Calculated properties

Formula, Space group, Case, Method, Remark, Heat of solution ΔH_sol from the pure element [eV]
TiW7, Im-3m, dilute Pd solute, r2SCAN, it replaces W; with a chemical potential of -0.02 eV for the replaced atom, 1.01
B2 Ni1 Ta1, "Pnma, #62", Ir in dilute solid solution, r2SCAN, it replaces Ni; with a chemical potential of -0.46 eV for the replaced atom, 0.45
O2 Ru1, "P42/mnm, #136", Pd in dilute solid solution, r2SCAN, it replaces Ru; with a chemical potential of -1.38 eV for the replaced atom, 0.47
theta-CuAl2, -, Sc in dilute solid solution, r2SCAN, it replaces Al; with a chemical potential of 0.0 eV for the replaced atom, -0.95
B3 Ru2, "P63/mmc, #194", dilute substitutional Zr on the Ru site (ZrRu), r2SCAN, with a chemical potential of -0.76 eV for the replaced atom, 0.65
Ag2 Si2 Y1, "I4/mmm, #139", As in dilute solid solution, r2SCAN, it replaces Si; with a chemical potential of -0.17 eV for the replaced atom, -0.22
fluorite-type PtSn2, Fm-3m, dilute Cu solute, r2SCAN, it replaces Sn; with a chemical potential of -0.07 eV for the replaced atom, 0.12
Zr3GaC2, P63/mmc, dilute Ta solute, r2SCAN, it replaces Zr; with a chemical potential of -0.92 eV for the replaced atom, -0.63
cubic ZrN, -, Ni in dilute solid solution, r2SCAN, it replaces N; with a chemical potential of -3.43 eV for the replaced atom, 1.35
NiPt3, P4/mmm, dilute Cu solute, r2SCAN, it replaces Pt; with a chemical potential of -0.03 eV for the replaced atom, -0.26
Fe2 P12 W1, "Pbcn, #60", Al in dilute solid solution, r2SCAN, it replaces Fe; with a chemical potential of -1.81 eV for the replaced atom, -0.70
Cu3Au-type CrPt3, -, Si in dilute solid solution, r2SCAN, it replaces Pt; with a chemical potential of -0.1 eV for the replaced atom, -1.12
Si3 W5, "I4/mcm, #140", Al in dilute solid solution, r2SCAN, it replaces Si; with a chemical potential of -0.47 eV for the replaced atom, -0.21
B2 FeCo, "Pm-3m, #221", Zn in dilute solid solution, r2SCAN, it replaces Fe; with a chemical potential of -0.43 eV for the replaced atom, -0.17
Mg1 P1 Pd5, "P4/mmm, #123", Pt in dilute solid solution, r2SCAN, it replaces Pd; with a chemical potential of -0.49 eV for the replaced atom, -0.60
Li1 Sb1 Yb1, "Pnma, #62", Ta in dilute solid solution, r2SCAN, it replaces Yb; with a chemical potential of -1.77 eV for the replaced atom, 2.47